When In on the vanadium site in L12 VPd3 (1 of 8 replaced) is calculated with HISS, the largest local spin magnetic moment μ_spin is 2.486 Bohr magnetons. When a neutral P vacancy in Ba2AuP (R-3m) (28-atom cell) is calculated with DD-RSH-CAM, the largest local spin magnetic moment μ_spin is 0.014 Bohr magnetons. When a sheet of tetragonal CrPO5 (P4/n) (2 ML) is calculated with rVV10, the largest local spin magnetic moment μ_spin is 0.789 Bohr magnetons. We ran PBE0-1/3 on orthorhombic Fr3MnO4 (Imm2) and found that its largest local spin magnetic moment μ_spin is 1.718 Bohr magnetons. When a sheet of triclinic NiTa2F12 (P-1) (2 ML) is calculated with r2SCAN+rVV10, the largest local spin magnetic moment μ_spin is 1.775 Bohr magnetons. We ran HSE06 on VF3 (Pm-3m) and found that its largest local spin magnetic moment μ_spin is 1.883 Bohr magnetons. When cubic barium ferroniobate (Fm-3m) is calculated with PBEsol (remark: not the ground state), the largest local spin magnetic moment μ_spin is 3.909 Bohr magnetons. We ran PBEsol on Na4H12N8C8O11F (Cm) and found that its largest local spin magnetic moment μ_spin is 0.297 Bohr magnetons.